Computed values

CuAu-ordered CuAlSe2 (space group P-4m2), -0.8% uniaxial strain along [110] by r2SCAN+D3(BJ) → strain-induced change in total energy 0.161 meV per atom, σ_uniaxial (tensile > 0) -0.308 GPa
Al2In2P3As (space group R3m, No. 160), +1.5% biaxial strain in the (0001) plane by PET-OMAD-S (machine-learned potential) → strain-induced change in total energy 4.584 meV per atom, half-trace of the in-plane stress tensor (compression negative) 2.043 GPa
Al3N2P (space group Imm2), +0.8% biaxial strain in the (001) plane by PBEsol → strain-induced change in total energy 1.011 meV per atom, half-trace of the in-plane stress tensor (compression negative) 1.510 GPa
Cs2KCo3Se6 (space group C2/m), +1.2% biaxial strain in the (100) plane by PBEsol → strain-induced change in total energy 1.698 meV per atom, half-trace of the in-plane stress tensor (compression negative) 1.007 GPa
Mg3TaN3 (magnesium tantalum nitride) (space group Cmcm, No. 63), -1% biaxial strain in the (100) plane by MACE-MPA-0 (machine-learned potential) → strain-induced change in total energy 0.884 meV per atom, half-trace of the in-plane stress tensor (compression negative) -1.097 GPa
CdI2-type HfSe2, +1.6% uniaxial strain along [1-100], other dimensions held by PET-MAD-S 1.6+D3(BJ) (machine-learned potential) → strain-induced change in total energy 2.247 meV per atom, σ_uniaxial (tensile > 0) 1.778 GPa
Bi2Cu2O2SSe (space group P4mm, No. 99), -1.2% uniaxial strain along [001] by rVV10 → strain-induced change in total energy 0.479 meV per atom, σ_uniaxial (tensile > 0) -0.722 GPa
chalcopyrite CdGeP2 (space group I-42d, No. 122), -3% biaxial strain in the (110) plane by r2SCAN → strain-induced change in total energy 18.39 meV per atom, half-trace of the in-plane stress tensor (compression negative) -4.421 GPa